Simulation summary

crystal	space group	case	method	remark	result
NbC (niobium(IV) carbide)	No. 194	neutral point defect V<sub>Nb</sub> (site 1 of 2), 48-atom cell	r2SCAN+SOC	-	density of states within about 0.4 eV of the Fermi level 0.327 states/eV per atom
TaNbSi<sub>2</sub>P<sub>2</sub>	No. 99	neutral point defect V<sub>Ta</sub>, 24-atom cell	DFT (r2SCAN)	-	density of states within about 0.4 eV of the Fermi level 0.235 states/eV per atom
CrPt9Cu2	P4/mmm	neutral Pt vacancy (site 3 of 4), 48-atom cell	DFT (r2SCAN)	-	density of states within about 0.4 eV of the Fermi level 0.932 states/eV per atom; spin polarisation near the Fermi level 17.41 %; net spin moment of the cell 13.76 μB; largest spin moment on one atom 3.158 μB
Pd<sub>4</sub>Pt<sub>4</sub>In	No. 139	-	DFT (r2SCAN)	-	elastic constant C33 257.9 GPa; elastic constant C44 89.57 GPa; energy of mixing from Pt8In and Pd8In in the I4/mmm structure -30.52 meV/atom; Poisson's ratio (Hill average) 0.370; longitudinal speed of sound in a polycrystal 4.291 km/s; transverse speed of sound in a polycrystal 1.949 km/s
NaLiTe	No. 62	-	GW (G₀W₀@PBEsol)	-	computed smallest direct gap 3.528 eV
CaGa<sub>2</sub>As<sub>2</sub>O<sub>7</sub>	No. 155	-	DFT (LDA)	-	computed widest gap near the Fermi level 3.828 eV; computed gap between filled and empty levels 3.828 eV
K<sub>4</sub>CdBi<sub>2</sub>	No. 166	neutral point defect V<sub>Cd</sub>, 28-atom cell	hybrid DFT (HSE06)	-	computed gap between filled and empty levels 0.455 eV; net spin moment of the cell 0.000 μB; largest spin moment on one atom 0.000 μB
Mg<sub>2</sub>Rh<sub>5</sub>AlB<sub>2</sub>	No. 127	-	DFT (r2SCAN)	-	density of states within about 0.4 eV of the Fermi level 0.262 states/eV per atom
Cr3Si-type V<sub>3</sub>Ni	-	point defect Zr<sub>V</sub>, 1 in 24	DFT (r2SCAN)	-	density of states within about 0.4 eV of the Fermi level 1.215 states/eV per atom
Cu<sub>2</sub>InSb	No. 26	-	DFT (r2SCAN)	doubtful: it relaxed to a cell whose proportions differ from the given one's by over 8%	bulk modulus 62 GPa
Li<sub>4</sub>Sr<sub>4</sub>As<sub>3</sub>P	No. 6	-	DFT (PBEsol)	-	mean electron mass 0.48 m_e
Pd<sub>2</sub>Pt<sub>5</sub>Au<sub>3</sub>Ag	No. 8	-	DFT (PBEsol)	-	density of states within about 0.4 eV of the Fermi level 1.119 states/eV per atom; energy of mixing from Pd2Au8Ag and Pd2Pt8Ag in the C2/m structure 56.80 meV/atom